Computed values

triclinic NF (P1̄) was studied in HSE, where its computed smallest direct gap equals 6.181 eV.